DFT results

| Compound | Space group | Theory | D_calc [g/cm3] | E_compound − E_competing phases [meV/atom] | Atomization energy per atom [eV per atom] |
|---|---|---|---|---|---|
| orthorhombic BeB2O4 | Pna21 | DFT-r2SCAN | 3.20 | 38 | 6.60 |
| Hf2CO2 | P63/mmc | r2SCAN+rVV10 | 11.17 | 307 | 7.82 |